DFT results

## additional F atom in a-Ta75Si25, mean over cells, most stable site half filled in equilibrium with ideal F2 gas
r²SCAN results
remark: not checked against measurements; a most stable site has a host atom moved to another place, and a lower one may have been missed; a learned potential made the glass
log₁₀(P_gas/1 bar) at T = 25 °C: -75.0
log₁₀(P_gas/1 bar) at T = 100 °C: -58.1
log₁₀(P_gas/1 bar) at T = 400 °C: -28.3

## clean Co(0001), band of the symmetric Mo-F stretch of F bonded to Co and Mo (one mode per cell) at the reacting site after the step MoF6 → MoF5* + F*, 0.8 nm² cell
r²SCAN+rVV10 results
remark: the product may have lower forms
average length of the stretching bonds: 1.940 angstrom
Cartesian IFC between the bonded atoms in the bond direction: 14.5 eV/Å²

## HfZrO4 (Pc), vacancy of Hf, net spin 1 μB at charge -1 and 0 μB at charge -2
HSE results
remark: such values missed their lab check
emission linewidth at 0 K for electron capture by the -1 charge state: 0.62 eV

## amorphous GaZnO_x (Ga/Zn = 5/1), O atom (neighbours Ga at 1.88 Å (which has 5 O), Zn at 1.91 Å (4 O), Ga at 2.01 Å (5 O)), defect-free, quenched sample 3
LAK ΔSCF on r²SCAN geometries results
remark: not checked against measurements; a learned potential made the glass
O 1s core-level binding energy shift relative to the O average in the defect-free film: -0.82 eV

## Ge (Fd-3m, #227), ordered alloy with Ga on 1 of 16 Ge sites, neutral Ge15Ga cell of symmetry R3m, in tension along [111], other stresses relaxed
HSE06 on r²SCAN geometries results
remark: not checked against measurements; a rough estimate, from a coarse k-mesh; earlier instabilities weren't tested
estimated ideal tensile strength σ_ideal at the r2SCAN peak-stress strain: 15.6 GPa

## AsGaIn≡As• centre near the interface of Al2O3 on As-terminated In0.5Ga0.5As(001), 1.3 Å into the In0.5Ga0.5As from interface 1, the upper As-terminated (001) face of In0.5Ga0.5As against Al2O3, total charge 0, reaction: among the atoms of As-H + HCl, a step that breaks As-H and As-H and forms H-H
HSE results
remark: one path at one site in one model; a more direct path may be much lower; not checked against measurements
TS energy vs. isolated neutral passivated site + HCl(g): 1.20 eV

## beta-Ga2O3 (C2/m), Be on Ga's site next to Cl on O's site, in its lowest form at each charge
HSE results
remark: the supercell may bias an open shell's anisotropy; not checked against measurements
biaxial strain coefficient of the formation energy ((001) plane, tensile strain positive) in charge state +1, Fermi energy at the valence-band maximum: -17 meV/%
dE^f/dε under [100] uniaxial tension, charge state +1, E_F = E_V: -16 meV/%

## dissociation of adsorbed SiF2I2 into adsorbed SiF2I and I on the Si/Ti-terminated Ti5Si3(0001) surface
harmonic transition-state theory on RPBE//rev-vdW-DF2 results
remark: the program warned about an electronic state; an adsorbate has partly split; it probably has a faster way to split
log10 of the forward rate constant in s⁻¹ at 200 °C: 11.4
log10 of the forward rate constant in s⁻¹ at 300 °C: 11.6
log10 of the forward rate constant in s⁻¹ at 400 °C: 11.8

## Y-substituted polar orthorhombic HfO2 with Y on 6.25% of cation sites and 1.56% of the O sites vacant to compensate it, (001) film at -1% biaxial strain, one quasi-random Hf30Y2O63 cell, uniform polarization reversal with the polar and spacer layers swapping roles
DFT-LDA results
remark: not checked against measurements
energy barrier for polarization reversal: 60.8 meV per formula unit
end-point energy difference of the switching path (final minus initial) at fixed dopant arrangement: 21.4 meV per formula unit
half the switched polarization along c: 53.8 μC/cm2

## low quartz (O2Si), Al–As defect pair (AlSi–AsSi), net spin 0 μB at charge 0 and 1 μB at charge -1
DD-r²SCAN results
remark: one charge is never the lowest (negative U); such values missed their lab check
Franck–Condon relaxation energy in charge state 0 after a vertical transition from charge state -1: 3.22 eV
Huang–Rhys factor for lattice relaxation after the charge-state change -1 → 0, evaluated in charge state 0: 88
effective phonon energy at charge 0, 0/-1 configuration coordinate: 34 meV
Franck–Condon relaxation energy in charge state -1 after a vertical transition from charge state 0: 2.86 eV
Huang–Rhys factor for lattice relaxation after the charge-state change 0 → -1, evaluated in charge state -1: 69
effective phonon energy at charge -1, 0/-1 configuration coordinate: 38 meV

## amorphous indium gallium zinc oxide with an atomic ratio of In:Ga:Zn = 2:1:2, Zn atom (bonded to 4 O; 2.36 Å from the defect) at an O vacancy holding two H (charge 0; as two H on metals; the missing O was bonded to 3 In and 1 Zn; nearest metals In at 2.0 Å, Zn at 2.1 Å, In at 2.2 Å, In at 2.3 Å and Zn at 3.6 Å)
LAK on r²SCAN geometries results
remark: such values missed their lab check; a learned potential made the glass
zinc-67 quadrupolar coupling C_Q: -23.1 MHz

## the reaction Si3H8* → SiH3SiHSiH3* + H* on Co/Si-terminated CoSi(100) precovered with 4.3 PF3 per nm², 1.17 nm² cell
rev-vdW-DF2 results
remark: this method missed its lab check on clean surfaces' barriers; the clean surface's value is doubtful; further bonds break past the saddle
E_TS(covered) − E_TS(clean), both relative to the gas phase: 3.28 eV